DFT results

AgTiMoO₆ (P1); r²SCAN; energy above the convex hull 82 meV/atom; cohesive energy 5.36 eV/atom; crystallographic density D_x 5.32 g/cm³